A struck N lattice atom in trisilicon tetranitride (beta-Si3N4 lattice, 182 atoms, 0 K, site with 3 Si nearest neighbours and on no triad axis, knock-on direction ca. 3° off [10-10], at 74° to an outgoing bond vector, extrapolating to pass 0.2 Å from an N site after 4.2 Å, single run at recoil energy 20.6 eV) was studied in r2SCAN molecular dynamics, where its number of surviving N vacancies equals 1, its number of surviving Si vacancies equals 0.00, its final count of defect atoms (interstitials + shifted atoms + antisites) equals 1, its number of atoms relocated to another lattice site of their own species equals 1 and its final PKA distance d_final from its starting site equals 4.1 Å.
an α-In2Se3/α-In2Se3 bilayer (top layer fourfold side up, bottom layer fourfold side down, stacking AbBcA BaCcB) (with +1% biaxial strain applied, stacking notation starts at the bottom, capitals mark anions) was studied in r2SCAN+rVV10 (remark: not checked against measurements), where its van der Waals gap (distance between facing atomic planes) equals 3.045 Å, its potential step (top vacuum minus bottom vacuum) equals 17.5 mV, its interlayer shear phonon frequency with the layers treated as rigid equals 12.8 cm⁻¹, its interlayer breathing mode frequency in the rigid-layer approximation equals 21.5 cm⁻¹, its V_top − V_bottom (mean electrostatic potential at each layer's atoms) equals 17.2 mV and its net number of electrons transferred per unit area from the lower layer to the upper layer equals -0.73 ×10¹² cm⁻².
the gas-phase oxidative addition Pt(CH3)2 + NH3 → PtH(CH3)2(NH2) was studied in transition-state theory with Eckart tunneling on PBE0-D3(BJ)//ωB97X-D3(BJ) (remark: the same calculation in ωB97M-V missed its lab check on rates; may be far slower at low pressure), where its log₁₀ of the rate coefficient in cm³ molecule⁻¹ s⁻¹ at 100 °C in the high-pressure limit equals -22.2, its log₁₀ of the rate coefficient in cm³ molecule⁻¹ s⁻¹ at 200 °C in the high-pressure limit equals -20.3, its log₁₀ of the rate coefficient in cm³ molecule⁻¹ s⁻¹ at 300 °C in the high-pressure limit equals -19.1 and its log₁₀ of the rate coefficient in cm³ molecule⁻¹ s⁻¹ at 400 °C in the high-pressure limit equals -18.1.
Within HSE06 on r2SCAN geometries, InGaZnO4 (R3m) containing 1.4×10²¹ cm⁻³ of Ge_Zn defects (11.1% of Zn sites) (crystalline, Ga and Zn in distinct layers, ordered neutral dopants, lattice constants fixed at pristine r2SCAN values, SOC neglected) (remark: not checked against measurements) is found to have a change in VBM energy due to doping, with the host atom cores as reference of -0.156 eV, a spectral weight retained by the valence band edge of 64 %, a percentage contribution of germanium to the valence band maximum (VBM) of 0.1 %, an energy shift of the bottom of the conduction band on doping, with the cores of the host atoms lined up of -0.412 eV, a Bloch spectral weight of the CB edge of 97 % and a proportion of the CBM wavefunction residing on Ge of 2.4 %.
Within HSE06 hybrid DFT, an O self-interstitial (O(i)) in cubic yttrium sesquioxide (Ia-3, #206) (charge +1, spin 1/2, about C1 symmetry, nucleus: Y with 6 O at 2.16 to 2.32 Å, 2.29 Å from the atom with the most spin) (remark: the isotropic part lacks core polarization) is found to have a ⁸⁹Y hyperfine A-tensor eigenvalue of smallest magnitude of 3.92 MHz, an yttrium-89 principal hyperfine coupling of intermediate magnitude of 4.10 MHz and a ⁸⁹Y principal hyperfine coupling constant (largest in magnitude) of 4.35 MHz.
titanium(III) nitride (Fm-3m, #225) (under [100] uniaxial compressive stress) was studied in r2SCAN meta-GGA, where its lateral strain in the [010] direction at 12% axial compression equals 2.8 %.
Within HSE06+rVV10 on r2SCAN+rVV10 geometries, Cs/1H-MoSe2 monolayer with one upper-face Se monovacancy (one Cs atom, no substrate) (remark: not checked against measurements) is found to have a crossing barrier from the upper face to the lower face, with the landed adatom as initial state of 9.00 eV and an E_a for penetration of the sheet from below, from the landing site of 8.53 eV.
Within HSE06 (partly with r2SCAN force constants) + T-matrix and Boltzmann transport, a N dopant on an O site (NO) in β-gallium sesquioxide (C2/m, #12) (3-fold O site (2 tetrahedral Ga neighbors), q = 0, 1 unpaired e⁻, orientational average) (remark: the same calculation in r2SCAN missed its lab check; leaves out scattering by the defect's spin or reorientation) is found to have a defect concentration at which κ_latt(300 K) is 10% below its defect-free value of 8.9e+20 per cm³.
Within r2SCAN+rVV10, titanium ad-atom on a single freestanding sheet of 2H-phase WTe2 (remark: the same atoms are lower as another defect; such values missed their lab check) is found to have an E(+1/0) - E_VBM of -0.11 eV, an E_CBM - E(+1/0) of 1.28 eV and a position of the +1/0 defect transition level relative to E_vac of -4.99 eV.
the gas-phase dissociative ionization e⁻ + SiMe2(NHMe) → SiMe(NHMe)⁺ + CH3 + 2 e⁻ was studied in CCSD(T)//ωB97X-D3(BJ) (remark: not checked against measurements), where its E_th (thermochemical, 0 K) equals 9.76 eV.
An O atom (bonded to 2 In and 1 Zn; 3.63 Å from the defect) at an O vacancy (charge +2; the missing O was bonded to 2 In and 1 Ga; nearest metals Ga at 1.9 Å, In at 2.4 Å, In at 2.6 Å, Ga at 3.5 Å and Ga at 3.5 Å) in amorphous InGaZnO4 generated with a cooling rate of 270 K/ps was studied in HSE06 on r2SCAN geometries (remark: such values missed their lab check; a learned potential made the glass), where its C_Q(¹⁷O) equals 5.48 MHz.
Within ωB97M-V/SMD//B3LYP-D4, the third intermediate in the aqueous cleavage of the Si-O bond of Si(OSiH3)2F-OSiH3 (a cluster model of SiO2) by F⁻ with NH4⁺ (3 further explicit waters, etchant at 1 mol/L, its parts already together, associative path; at this point: adduct) is found to have a Wiberg bond order (WBO) of the silicon–oxygen bond to the leaving group of 0.54, an IAO partial charge of the central Si of 1.88 e and an IAO atomic charge on the departing O atom of -1.01 e.
A Ga atom (bonded to 4 O; 2.83 Å from the defect) at an O vacancy holding one H (charge +1; as H on metal; the missing O was bonded to 1 In, 1 Ga and 1 Zn; nearest metals Ga at 1.8 Å, In at 2.1 Å, Zn at 2.5 Å, Ga at 2.8 Å and Zn at 3.4 Å) in amorphous indium gallium zinc oxide with an atomic ratio of In:Ga:Zn = 1:2:1 was studied in r2SCAN meta-GGA (remark: such values missed their lab check; a learned potential made the glass), where its nuclear quadrupole coupling constant C_Q of ⁷¹Ga equals 20.7 MHz and its electric field gradient asymmetry parameter equals 0.37.
Within r2SCAN meta-GGA, an O atom (bonded to 1 In and 2 Zn; to 1 In and 3 Zn without the defect; 2.70 Å from the defect) at interstitial H (charge -1; as a hydroxyl; nearest metals Zn at 2.5 Å, Zn at 2.5 Å, Zn at 2.6 Å, Zn at 2.6 Å and In at 2.7 Å) in amorphous In-Zn-O with In:Zn = 1:2 (remark: such values missed their lab check; a learned potential made the glass; it may ionize in a larger cell; metals trap two of the electrons, and in HSE06 such forms are almost never as stable as charge +1) is found to have a C_Q(¹⁷O) of 3.72 MHz and an electric field gradient asymmetry parameter of 0.41.
P21/c ZrO2 with 12.5% of the cations replaced by La and 12.5% by Nb (fully relaxed, single Zr24La4Nb4O64 SQS) was studied in DFT-LDA (remark: not checked against measurements), where its shortest lattice parameter of the pseudocubic cell equals 5.127 Å, its intermediate pseudocubic lattice constant equals 5.238 Å and its length of the longest pseudocubic cell edge equals 5.248 Å.
Within PBE0-D3(BJ), the gas-phase reaction WO2Et2 → WO2Et + Et is found to have a W-C bond length to the leaving ligand in the reactant of 2.105 Å, a total Wiberg-Mayer bond order to the leaving ligand of 0.83, a relaxed bond force constant k_relaxed for the bond that dissociates of 243 N/m, a sum of Bader atomic charges over the leaving ligand in the reactant of -0.36 e and an electronic bond dissociation energy without fragment relaxation of 368 kJ mol⁻¹.
Within rev-vdW-DF2//r2SCAN+rVV10, RuCp2 adsorbed on diamond(100)-(2×1), with one H on each dimer atom (molecularly adsorbed at 0.99 per nm²) (remark: not checked against measurements) is found to have an electronic adsorption energy ΔE_ads, exothermic negative of -0.39 eV.
Within r2SCAN-D4//ωB97X-D3(BJ), the gas-phase ligand exchange TaF5 + SiH(CH3)3 → TaHF4 + SiF(CH3)3 (remark: not checked against measurements) is found to have an enthalpy of the singlet transition state relative to the separated reactants at 298 K of 44.3 kJ mol⁻¹.
Within optB88-vdW//PBE0-D3(BJ), the gas-phase reaction AlH2(MeCp) → AlH + MeCpH (MeCpH: 1-methylcyclopentadiene) (remark: the same calculation in ωB97M-V missed its lab check on main-group barriers; the saddle lies below the separated products; a bond opens before this saddle, over an unknown barrier) is found to have an Eyring activation enthalpy at 298 K (single step) of 188.3 kJ mol⁻¹.
Within r2SCAN+rVV10//rev-vdW-DF2, HF* dissociation to F* and H* on the Al-terminated θ-CuAl2(001) surface (remark: the same calculation in rev-vdW-DF2 missed its lab check; the saddle is mainly another motion than the bond's breaking) is found to have a transition-state energy relative to the adsorbed reactant of 0.04 eV and a TS energy vs. gas-phase reactant of -0.21 eV.
Within HSE06 on r2SCAN+rVV10 geometries, a vacuum-separated Hf0.5Zr0.5O2 (100) slab containing 6 cation planes and constructed from the non-centrosymmetric orthorhombic structure (space group Pca2_1) ([001] polar axis, Hf and Zr on alternating atomic planes, HF adsorbed on both surfaces at 1 per 26 Å² each) (remark: not checked against measurements; sensitive to the arrangement of H) is found to have an E_vac(P+ face) − E_vac(P− face) of -0.22 eV and an ionization energy shift with respect to the bare film (referenced to the bulk band edge, average of both faces) of 0.16 eV.
Within RPBE ΔSCF on r2SCAN+rVV10 geometries, a Si atom (in C2H8NSi; bonded to 2 H and N, and to O of the surface) of reacted SiH3(NMe2) (split into C2H8NSi (on Mo and O) and H (on Mo)) on O-covered Mo(110) (0.50 ML, threefold sites, 2×1) (coverage = 0.89/nm2) (remark: not checked against measurements; other products may be lower) is found to have a core-level Si 2p3/2 binding-energy shift (relative to Si bonded to 3 H and N in gaseous SiH3(NMe2), after adding the adsorbate-free surface's work function) of 0.00 eV.
rutile-structured TiO2 (50% of the full epitaxial strain for a MoO2 substrate applied to a (001) film, I-4 symmetry, ideal rutile axes ordered a ≤ b) was studied in DFT-LDA (remark: the same calculation in r2SCAN+rVV10 missed its lab check; r2SCAN+rVV10 missed a lab check of how strain shifts anatase's soft mode; undoped rutile TiO2 comes out much too soft), where its frequency of the a-polarised soft phonon equals 116 cm⁻¹, its soft-mode frequency (E ∥ b) equals 116 cm⁻¹, its soft-mode frequency along the c axis equals 130 cm⁻¹, its soft-mode share of the a-axis lattice permittivity equals 0.42, its fractional soft-mode contribution to ε_ion along b equals 0.42 and its ratio of the soft-mode dielectric strength to the ionic permittivity along c equals 0.95.
Within PBEsol on r2SCAN geometries, an excess Mo atom dissolved in fluorosilicate glass (SiOF) at 7% F (ground-state site in each structural model, averaged over models) (remark: not checked against measurements; the glass is a bond-switching model) is found to have an E(+3/+2) - E_VBM of 0.24 eV, an E(+2/+1) - E_VBM of 2.12 eV and an E(+1/0) - E_VBM of 3.07 eV.
Within CCSD(T)//ωB97X-D3(BJ), MoCl5 + CH3OH → Mo(CH3O)Cl4 + HCl (gas-phase protonolysis) (remark: the same calculation in ωB97M-V missed its lab check on activation energies; its basis overbinds saddles with such heavy atoms, so the barrier is probably too low) is found to have a Δ‡H at 298 K (doublet PES, referenced to separated reactants) of -0.3 kJ mol⁻¹.
Mo on Nb's site in NbN (P-6m2) was studied in r2SCAN meta-GGA (remark: not checked against measurements), where its Mo impurity formation energy, referenced to bulk Mo and bulk Nb equals 1.32 eV.
the gas-phase dissociation SiF(OMe) → Si(OMe) + F was studied in PBE0-D3(BJ)//ωB97X-D3(BJ) (remark: not checked against measurements), where its dissociation energy at 0 K equals 6.30 eV.
An In atom (neighbours O at 2.08, 2.11, 2.14, 2.15 and 2.23 Å; nearest metal Zn at 3.06 Å; 4.76 Å from the defect) at an O vacancy (charge +1; the missing O was bonded to 2 In, 1 Ga and 1 Zn; nearest metals Ga at 1.9 Å, In at 2.1 Å, Zn at 2.5 Å, In at 2.7 Å and Ga at 3.0 Å) in amorphous indium gallium zinc oxide with an atomic ratio of In:Ga:Zn = 1:1:2 was studied in LAK on r2SCAN geometries (remark: not checked against measurements; a learned potential made the glass; the isotropic part lacks core polarization; this form is never the stable one in HSE06), where its ¹¹⁵In Fermi contact hyperfine coupling equals 126 MHz, its principal hyperfine parameter A_ii of ¹¹⁵In (smallest in magnitude) equals 121 MHz, its A_mid(¹¹⁵In) (hyperfine principal value of intermediate magnitude) equals 121 MHz and its strongest principal hyperfine coupling to the indium-115 nucleus equals 136 MHz.
A C atom (in CO2; bonded to 2 O, and to Si of the surface) of reacted CO2 (inserted into a surface Si-Si bond) on OH/H-terminated Si(100)-(2×1) (one of each per dimer, all OH on the same side of the dimer row) (coverage = 0.85/nm2) was studied in PBEsol ΔSCF on r2SCAN+rVV10 geometries (remark: other products may be lower; less sure, as electrons probably drifted into a level that the hole pulls down), where its BE(C 1s) relative to E_vac of the surface prior to adsorption (single-line experimental calibration) equals 291.85 eV.
Within scalar-relativistic MP2, a two-atom system of uncharged Ru and Os in free space (different orbitals for different spins, lowest state found) (remark: less sure, as one determinant describes the pair poorly; unlike r2SCAN's) is found to have a difference between the numbers of majority- and minority-spin electrons at 0.4 Å of 4.
Within DFT-LDA, polar orthorhombic (Pca21) HfO2 with 6.25% Ce on the cation sites, the dopants filling adjacent cation planes in turn, normal to the b axis (homogeneous switching via polar/spacer layer exchange, stress-free Hf30Ce2O64 cell) (remark: not checked against measurements; another path to the same state is lower) is found to have a switching barrier E_b of 129.7 meV per formula unit.
A Zn atom (bonded to 4 O; 3.62 Å from the defect) at interstitial H (charge -1; as a hydroxyl; nearest metals Zn at 2.4 Å, Zn at 2.5 Å, In at 2.5 Å, In at 2.9 Å and In at 3.3 Å) in amorphous indium gallium zinc oxide with an atomic ratio of In:Ga:Zn = 5:1:3 was studied in r2SCAN meta-GGA (remark: not checked against measurements; a learned potential made the glass; it may ionize in a larger cell; metals trap two of the electrons, and in HSE06 such forms are almost never as stable as charge +1; includes a lasting rearrangement of the glass; without the cell's charged background, about 0.2 eV higher per unit of positive charge; with the core hole its sign may differ), where its Zn 1s binding energy shift without final-state effects, relative to the Zn average in the defect-free film equals -0.10 eV and its ΔE_B(Zn 1s, initial state) with respect to the same site in the defect-free cell equals -0.75 eV.